Computed values

CoZr3Hf3Te2 [P-62m] by r2SCAN+rVV10 -> cell volume per atom 21 Å³/atom